DFT results

Formula; Space group; Method; Result
GaMgPdZn2; Cmcm, #63; r²SCAN; "wavelength (dip in reflectance) 660 nm; reflectance (dip in reflectance) 63 %"
RaSrHfSnO6; F-43m; r²SCAN; "electron density of states mass 0.35 m_e; effective density of conduction states at 300 K 5.2e+18 per cm³; distance to the next conduction band 0.99 eV; hole mass 2.1 m_e; hole density of states mass 7.0 m_e; effective density of valence states at 300 K 4.7e+20 per cm³"